DFT results

RPBE predicts that Zr2TaTiSi8 (space group C222) (remark: doubtful: it includes the strain energy of another functional's geometry) has a ZrTiSi4–ZrTaSi4 mixing energy (F222 endmembers as reference) of -5.484 meV per atom.